Calculated properties

DFT (PBEsol) predicts that cubic RbNaMnH6 (space group F-43m) (remark: doubtful: the cell is unstable against strain in DFT) has an elastic constant C11 of 29.43 GPa, an elastic constant C12 of 10.47 GPa and an elastic constant C44 of -6.32 GPa.

DFT (PBEsol) gives tetragonal Ta7NbAu4 (space group I4mm) a volume of 17.3 Å³ per atom.